{"formula": "nickel (Ni)", "sg": "Fm-3m", "case": "ferromagnetic", "xc": "PBE", "net moment [μB per atom]": 0.62, "lab value": "Ni (Fm-3m): saturation moment per atom = 0.6 μB (bulk value)"}